Computed values

According to PBEsol, the (100) surface of LaMnRuSi2 (I-4m2) (4.1 Å film) has a net magnetization of 0.69 μ_B/atom. At the vdW-DF2 level, a (100) film of MnAlGe (about 10 Å thick, with Cr for the outermost Mn) shows a net magnetization of 0.75 μ_B/atom. According to PBE, MnNiP (Pnma, No. 62) has a net magnetization of 0.67 μ_B/atom. According to rev-vdW-DF2, NiO8Cl2 (R-3) has a net magnetization of 0.18 μ_B/atom. At the PBE level, HfZrMn$_{4}$ (P6$_{3}$mc, No. 186) shows a net magnetization of 0.36 μ_B/atom. According to PBE, Fe2RuPb (Fm-3m) has a net magnetization of 1.44 μ_B/atom. At the PBEsol level, D03 FeCo$_{3}$ shows a net magnetization of 1.94 μ_B/atom. In experiments on FeNi3 (Pm-3m), the saturation moment per atom is 1.2 μB (Cu3Au type, ordered, approximate). According to LDA, awaruite (FeNi$_{3}$) has a net magnetization of 1.15 μ_B/atom. According to r2SCAN, the (111) surface of L12 Pd3Fe (Pm-3m) (11.0 Å film) has a net magnetization of 1.13 μ_B/atom. At the PW91 level, a (010)-oriented surface of CoAg$_{2}$Cu (C2/m, No. 12) (6.7 Å thin film) shows a net magnetization of 0.44 μ_B/atom. According to vdW-DF-C09, a sheet of CrOCl (Pmmn, No. 59) (1L nanosheet) has a net magnetization of 1.00 μ_B/atom. According to PW91, a (110)-oriented surface of Heusler MnRh$_{2}$Ge (Fm$\bar{3}$m, No. 225) (6.4 Å thin film) has a net magnetization of 1.07 μ_B/atom. According to r2SCAN, the (11-20) surface of FeCo2 (P-6m2) (4.9 Å film) has a net magnetization of 2.23 μ_B/atom. According to PBEsol, a (111)-oriented surface of L12 MnNi$_{3}$ (Pm$\bar{3}$m, No. 221) (4.0 Å thin film) has a net magnetization of 1.37 μ_B/atom. At the rev-vdW-DF2 level, CoSnCl$_{6}$ (R3, No. 146) shows a net magnetization of 0.38 μ_B/atom. According to LDA, a sheet of H$_{4}$FeMnO$_{4}$ (P2/m, No. 10) (2-layer-thick film) (remark: not the ground state) has a net magnetization of 0.90 μ_B/atom.